Formula & Space group & Functional & Effective mass of electrons [m_0] \\
\hline
AlGa3S4F4 & P3m1 & r2SCAN+D3(BJ) & 0.30 \\
Zn$_2$Cd$_3$MgSe$_6$ & P1 & PBEsol & 0.09 \\
AuRb$_4$Br$_3$ & Cmmm & TASK & 1.03 \\
GaZn$_2$LiSe$_4$ & I$\bar{4}$2m & v2-sregTM & 0.17 \\